DFT results

HfS3 in P21/m, Sc substituting for Hf, 1 in 8 by SCAN (remark: doubtful: it includes the strain energy of another functional's geometry) => substitution energy 0.84 eV
CsH3Na2 in Immm, Li substituting for Na (LiNa), 1/18 substitution by PET-OMat-S (machine-learned potential) => substitution energy -0.15 eV
Zn3Ta2O8 in C2/c, B substituting for Zn (site 2 of 2), 1 in 6 by r²SCAN => substitution energy 1.17 eV
Fe6Si6Y in P6/mmm, Ge substituting for Si (GeSi) (site 2 of 3), 1/18 substitution by GGA-PBEsol => substitution energy 0.62 eV
orthorhombic AgAlO2, Nb substituting for Al (NbAl), 1/8 substitution by PET-MAD-S 1.6+D3(BJ) (machine-learned potential) => substitution energy 2.57 eV
NiTi2 in Fd-3m, Ga substituting for Ni (GaNi), 1/8 substitution by HSE => substitution energy 0.21 eV
Hf2PbC in P63/mmc, N substituting for C, 1 in 8 by GGA-PBEsol => substitution energy -1.24 eV
PPt5Ti in P4/mmm, S substituting for P (SP), 1/4 substitution by DFT-LDA (remark: doubtful: it includes the strain energy of another functional's geometry) => substitution energy 1.77 eV
Al3Ti in C2/m, Nb substituting for Ti (NbTi), 1/9 substitution by MS-B86bl (remark: doubtful: it includes the strain energy of another functional's geometry) => substitution energy 0.17 eV
Ge7S2Te5 in Cm, Bi substituting for Te (BiTe) (site 3 of 5), 1/15 substitution by DFT-LDA (remark: doubtful: it includes the strain energy of another functional's geometry) => substitution energy 1.37 eV
O4SiZn2-V, Mg substituting for Zn (MgZn) (site 3 of 3), 1/8 substitution by HSE => substitution energy -2.90 eV
pyrite-type O2Sn, Te substituting for Sn (TeSn), 1/8 substitution by BEEF-vdW (remark: doubtful: it includes the strain energy of another functional's geometry) => substitution energy 2.37 eV
stannite CdCu2GeS4, Si substituting for Ge (SiGe), 1/4 substitution by GGA-PBEsol => substitution energy -0.85 eV
Ge5SY8 in I-4, Al substituting for Ge (AlGe) (site 2 of 2), 1/10 substitution by GGA-PBEsol => substitution energy 1.63 eV
IrSn in P-3m1, Mo substituting for Sn (MoSn), 1/18 substitution by GGA-PBEsol => substitution energy 1.33 eV
CN3Nb3W in P3m1, B substituting for N (BN) (site 1 of 3), 1/12 substitution by SOGGA (remark: doubtful: it includes the strain energy of another functional's geometry) => substitution energy 3.36 eV
WC-type TeZr, Ag substituting for Zr (AgZr), 1/18 substitution by r²SCAN => substitution energy 2.88 eV
SnMoS2Se2 in P1, Sb substituting for S (site 1 of 4), 1 in 12 by r²SCAN+rVV10 => substitution energy 0.54 eV
BiGaIn6 in P4/mmm, Cd substituting for In (CdIn) (next to 4 Ga and 8 In), 1/24 substitution by GGA-PBEsol (remark: doubtful) => substitution energy -0.01 eV
HfAt4 in P-1, V substituting for Hf, 1 in 6 by HSE06+D3(BJ) (remark: doubtful: it includes the strain energy of another functional's geometry) => substitution energy 2.37 eV
RbSe in P31m, Bi substituting for Se (BiSe) (site 2 of 2), 1/18 substitution by LAK (remark: doubtful: it includes the strain energy of another functional's geometry) => substitution energy 2.08 eV
GeHf3Ru4 in Pmmm, As substituting for Ge (AsGe), 1/4 substitution by HSE (remark: doubtful: it includes the strain energy of another functional's geometry) => substitution energy 0.96 eV
ordered In0.5Ga0.5S0.5Te0.5 in P-6m2, As substituting for Te (AsTe), 1/8 substitution by r²SCAN+D3(BJ) => substitution energy 0.74 eV
CCoY in P42/mmc, O substituting for C (OC), 1/8 substitution by rMS-RPBEl (remark: doubtful: it includes the strain energy of another functional's geometry) => substitution energy -3.58 eV